{"formula": "Zr2BC", "sg": "R-3m", "xc": "AM05", "bulk modulus [GPa]": 200}